DFT results

formula; symmetry; case; method; remark; result
hafnium dioxide; Pca2₁; defect pair of a Ti-on-Hf substitution and an O interstitial, charge 0, at a 3-fold site of O, C1 symmetry; HSE06 at r²SCAN's lattice; the structure may be metastable in r2SCAN; O–O bond length at the defect 1.410 Å
amorphous In-Ga-Zn-O (In:Ga:Zn = 2:3:1); -; Zn atom (bonded to 5 O at 1.97 to 2.19 Å), defect-free, quenched sample 6; LAK on r²SCAN geometries; "such values missed their lab check; a learned potential made the glass"; C_Q(⁶⁷Zn) 14.8 MHz
Sn substituting for one Si atom 0.6 Å below the Si-terminated (10-11) surface of MoSi₂ in its hexagonal form; -; -; rev-vdW-DF2; this method missed its lab check on pure metals; "E_f(Sn_Si) with μ_Sn from solid α-Sn and μ_Si from solid Si -0.13 eV; segregation energy relative to the equivalent site 4.5 Å below the surface (negative if this site is favored) -2.10 eV"
niobium disilicide; P6₂22; Ni interstitial; RPBE on r²SCAN geometries; not checked against measurements; heat of solution of Ni from bulk nickel 0.96 eV
C on O's site with added H near the interface of amorphous SiO2 on β-Ga2O3(-201); -; 3.2 Å into the β-Ga2O3 from interface 1; HSE06; "one site in one model; not checked against measurements"; "binding energy Eb referenced to an isolated H atom, positive for a bound state, with the defect charge unchanged at +1 3.62 eV; binding energy Eb referenced to an isolated H atom, positive for a bound state, with the defect charge unchanged at 0 3.20 eV"
aqueous species Ce(C₅H₇O₂)(H₂O)₆³⁺; -; "square antiprismatic, singlet, ligand bound by 2 carbonyl O; ligand, in any protonation state: acetylacetonate"; ωB97M-V/SMD//B3LYP-D4 with no outer waters; -; "Wiberg bond order between Ce and the ligand's carbonyl O 0.81; lowest Ce–O(H2O) WBI 0.38; largest Wiberg index between cerium and any aqua ligand 0.41"
A-lanthanum(III) oxide; -; defect pair of an Al-on-La substitution and the H interstitial, charge 0, spin 1/2, about C1 symmetry, nucleus: La with 7 O at 2.41 to 2.99 Å, 3.8 Å from the atom with the most spin; PBEsol on HSE06 geometries; "this charge is never the stable one; the cell is far too small for this state"; spin density integrated over the atom's Voronoi cell 0.116 electrons
the product complex of the gas-phase ligand exchange BH2Br + AlH3 → BH3 + AlH2Br; -; singlet; ωB97X-D3(BJ); -; "distance between the B and Br atoms whose bond is broken in the reaction 3.79 Å; boron-bromine bond order from Mayer analysis for the bond that the reaction breaks 0.00; distance between the Al and H atoms whose bond is broken in the reaction 1.75 Å; aluminum-hydrogen bond order from Mayer analysis for the bond that the reaction breaks 0.44; r(B–H) for the bond made in the reaction 1.29 Å; Mayer bond order of the new B–H bond made by the reaction 0.52"